Q: What does r2SCAN meta-GGA give for MgCrPd6 (P4/mmm)?
A: The density of electronic states g(E) within roughly 0.4 eV on either side of the Fermi level is 0.912 states/eV per atom and the maximum atom-resolved spin moment is 3.481 Bohr magnetons.

Task: estimate the v2-sregTM result for trigonal B<sub>6</sub>N<sub>3</sub>P<sub>2</sub>As (P3m1, No. 156).
Answer: density of electronic states g(E) within roughly 0.4 eV on either side of the Fermi level 0.041 states/eV per atom

Q: What does DFT-LDA give for orthorhombic BaInAs (Pnma, No. 62)?
A: The density of electronic states g(E) within roughly 0.4 eV on either side of the Fermi level is 0.242 states/eV per atom.

Q: What does LDA (VWN) give for SrHg2InBi (C2/m)?
A: The density of electronic states g(E) within roughly 0.4 eV on either side of the Fermi level is 0.317 states/eV per atom.

Q: What does HSE06 hybrid DFT give for a neutral Zr vacancy (V<sub>Zr</sub>) (site 1 of 3) in tetragonal ordered Zr<sub>0.875</sub>Ti<sub>0.125</sub>N (P4/mmm, No. 123) (simulation box of 32 atoms)?
A: The density of electronic states g(E) within roughly 0.4 eV on either side of the Fermi level is 0.282 states/eV per atom.

Q: What does DFT (PBEsol) give for a neutral Ag vacancy in AgCu2Al4 (R-3m) (28-atom cell)?
A: The density of electronic states g(E) within roughly 0.4 eV on either side of the Fermi level is 0.293 states/eV per atom.

Q: What does HSE06 hybrid DFT give for Fe substituting for Ni in Ti2MnIr2NiAl2 (P-4m2) (1 in 4)?
A: The density of electronic states g(E) within roughly 0.4 eV on either side of the Fermi level is 0.182 states/eV per atom.

Q: What does HSE06 hybrid DFT give for a neutral Au vacancy (V<sub>Au</sub>) (site 2 of 3) in trigonal Ni<sub>3</sub>Au<sub>3</sub>InSn<sub>5</sub> (P3m1, No. 156) (simulation box of 36 atoms)?
A: The density of electronic states g(E) within roughly 0.4 eV on either side of the Fermi level is 0.363 states/eV per atom.

Task: estimate the DFT (PBEsol) result for trigonal Pt<sub>4</sub>Cu<sub>2</sub>Al<sub>9</sub> (P3m1, No. 156).
Answer: density of electronic states g(E) within roughly 0.4 eV on either side of the Fermi level 0.202 states/eV per atom

Task: estimate the DFT (PBEsol) result for a neutral Pd vacancy (next to 3 Au, 4 Pd and 5 Pt) in Pt3Pd4Au (C2/m) (32-atom cell).
Answer: density of electronic states g(E) within roughly 0.4 eV on either side of the Fermi level 1.453 states/eV per atom

Q: What does HSE06 hybrid DFT give for a neutral Al-on-Hf antisite defect (Al<sub>Hf</sub>) in orthorhombic YHfNi<sub>2</sub>Al<sub>4</sub> (Amm2, No. 38) (simulation box of 32 atoms)?
A: The density of electronic states g(E) within roughly 0.4 eV on either side of the Fermi level is 0.264 states/eV per atom.

Q: What does r2SCAN meta-GGA give for an I substitutional on Te (I<sub>Te</sub>) (5-fold site) in triclinic Ge<sub>2</sub>SbTe<sub>4</sub> (P-1, No. 2) (sublattice concentration 1/20)?
A: The density of electronic states g(E) within roughly 0.4 eV on either side of the Fermi level is 0.317 states/eV per atom.

Q: What does HSE12 give for a neutral Sc-on-In antisite defect (Sc<sub>In</sub>) in rhombohedral Sc<sub>3</sub>Pt<sub>4</sub>In (R-3m, No. 166) (simulation box of 32 atoms)?
A: The density of electronic states g(E) within roughly 0.4 eV on either side of the Fermi level is 0.391 states/eV per atom.

Task: estimate the HSE12s result for a neutral Cr vacancy (Vac<sub>Cr</sub>) (next to 8 V) in tetragonal V<sub>3</sub>Cr<sub>5</sub> (P4/mmm, No. 123) (simulation box of 32 atoms).
Answer: density of electronic states g(E) within roughly 0.4 eV on either side of the Fermi level 0.572 states/eV per atom

Q: What does r2SCAN+SOC give for a Ta substitutional on Sc (Ta<sub>Sc</sub>) in trigonal ScPdSi (P31m, No. 157) (sublattice concentration 1/9)?
A: The density of electronic states g(E) within roughly 0.4 eV on either side of the Fermi level is 0.483 states/eV per atom.

Q: What does HSE06 hybrid DFT give for hexagonal Y<sub>2</sub>NiGe<sub>3</sub> (P6/mmm, No. 191)?
A: The density of electronic states g(E) within roughly 0.4 eV on either side of the Fermi level is 0.288 states/eV per atom.